Q: What does transition-state theory on r²SCAN+rVV10 give for the reaction RuO4 → RuO3* + O* at a full inhibitor layer of acetylacetone (enol) (bound by Hacac → C5H7O2* + ½ H2; 2.5 per nm²), less one molecule per cell, on bare Ru(0001) (1.57 nm² cell, gas at 10 Pa) (remark: not checked against measurements; other bonds change too; with estimated vibrations)?
A: The log10 of the reverse rate constant in s⁻¹ (250 °C) is 2.4.

Q: What does transition-state theory on optB88-vdW//r²SCAN+rVV10 give for the reaction HfCp2Me2 → Hf(C5H5)2Me* + Me* (HfCp2Me2 = bis(cyclopentadienyl)dimethylhafnium) at a full inhibitor layer of trimethoxy(propyl)silane (bound by Si(nPr)(OMe)3 → SiC5H13O2* + CH2O* + ½ H2; 2.0 per nm²) on bare W(110) (1.48 nm² cell, gas at 10 Pa) (remark: not checked against measurements; a product has no bond to the surface, and might desorb; an unconfirmed saddle; the inhibitors move aside, over an unknown barrier; with estimated vibrations)?
A: The log10 of the reverse rate constant in s⁻¹ (250 °C) is 3.2.

Task: estimate the transition-state theory on r²SCAN+rVV10 result for the reaction N-H* + MoO2Cl2 → N-MoO2Cl* + HCl on NH-functionalized TiN(111) with all sites of the next N plane taken by NH (0.93 nm² supercell, gas pressure 10 Pa) (remark: this method missed its lab check on sticking probabilities).
Answer: log10 of the reverse rate constant in s⁻¹ (250 °C) -0.9 and log10 of the reaction probability per collision (250 °C) -5.8